With HSE06 at r²SCAN's lattice, we obtain for the Al_Hf–Si_Hf center in hafnia (HfO2) (space group Pca2_1) (charge -1, C1 symmetry, local vibrational mode: the 3rd highest of 3) (remark: its lab check passed, but had no case like this; may lie within the host's longitudinal optical band) a harmonic wavenumber of 848 cm-1.
Calculations on LiIr3 (space group Imm2) with PBEsol + Boltzmann transport (remark: the same calculation in r2SCAN missed its lab check) yield a phonon-limited resistivity at 373 K (along a) of 12.2 μΩ cm, a phonon-limited resistivity at 373 K (along b) of 30.9 μΩ cm, a phonon-limited resistivity at 373 K (along c) of 22.2 μΩ cm and a phonon-limited resistivity at 373 K (averaged over directions) of 18.8 μΩ cm.
With RPBE, we obtain for a single Zr adatom at an A step (with a square microfacet) of Rh(111) an energy at the step's foot relative to the terrace of -0.936 eV.
Calculations on Al(CH3CH(CH2)CH3)(acac) adsorbed on Al/Cu-terminated θ-CuAl2(101) (acac: acetylacetonate) with r²SCAN+rVV10//rev-vdW-DF2 (remark: the same calculation in rev-vdW-DF2 missed its lab check) yield a formation energy (against Al(s), CH4(g), H2O(g) and H2(g)) of 5.37 eV.
With r²SCAN+rVV10 on rescaled rev-vdW-DF2 geometries, we obtain for outward diffusion of fluorine at the Ru/Si-terminated CsCl-type RuSi(110) surface (weakest-bound F_ads of 7 per cell (9.6 atoms nm⁻²), starting 2.15–4.3 Å below the surface and ending in the first 2.15 Å below it, both at minimum-energy sites, coadsorbates staying on the surface) (remark: not checked against measurements; the saddle leads to a state with a displaced host atom; not the effective barrier, as the route passes a lower minimum that would trap the atom) an energy of the saddle point relative to the starting site (without zero-point energy) of 0.33 eV.
Calculations on subsurface chlorine occupying an interstitial position in Si-terminated NbSi2(10-12) (Cl coverage of 1.0 atoms/nm², most favorable site 2.15 to 4.3 Å beneath the surface) with r²SCAN+rVV10 on rescaled rev-vdW-DF2 geometries (remark: the same calculation in rev-vdW-DF2 missed its lab check on pure metals; metastable, as a structure with a displaced host atom lies over 1 eV lower; reference state: a host atom moved far off its site) yield an energy relative to Cl on the surface of 7.83 eV.
With rev-vdW-DF2, we obtain for the reaction CH3* → CH2* + H* on Si-terminated Mo3Si(110) precovered with 7.4 CH3 per nm² (lateral cell area: 1.35 nm²) (remark: not checked against measurements; the layer rearranges into a lower form than its reference; the layer has a lower arrangement that the search missed) a reaction energy (each species adsorbed separately) of 0.35 eV.
With r2SCAN, we obtain for an O atom (bonded to 2 Ga and 1 Zn; 3.58 Å from the defect) at interstitial H (charge -1; as H on metal; nearest metals Ga at 1.7 Å, In at 1.9 Å, Zn at 2.8 Å, Zn at 2.9 Å and Zn at 3.2 Å) in amorphous indium gallium zinc oxide with an atomic ratio of In:Ga:Zn = 1:1:2 (remark: not checked against measurements; a learned potential made the glass; usually not the lowest form at this charge; without the cell's charged background, about 0.2 eV higher per unit of positive charge; with the core hole its sign may differ) an initial-state O 1s binding-energy shift (relative to its element's mean in the defect-free film) of 0.17 eV and an initial-state O 1s binding-energy shift (relative to the same atom without the defect) of 0.02 eV.